Q: What does DD-PBE0 on HSE06 geometries give for the C_i-Sc_Si associate in 4H-silicon carbide (4H polytype, charge -2, spin 1/2, on the quasi-cubic site of Si, about Cs symmetry, nucleus: Si with 5 C at 1.86 to 1.94 Å, 1.86 Å from the atom with the most spin) (remark: the isotropic part lacks core polarization)?
A: The isotropic ²⁹Si hyperfine parameter A_iso is 30.3 MHz and the b(²⁹Si) (A∥ = a + 2b) is -1.46 MHz.